Calculated properties

Formula  Symmetry  Theory  Result
Ni2Cu3AlIn4 intermetallic  Cm  r2SCAN  mean bond length at the Al site for 10-fold coordination 2.736 angstrom; mean bond length at the In site for 10-fold coordination 2.806 angstrom
ordered V2Al0.25Ga0.75  Immm  r2SCAN  mean bond length at the Al site for 10-fold coordination 2.706 angstrom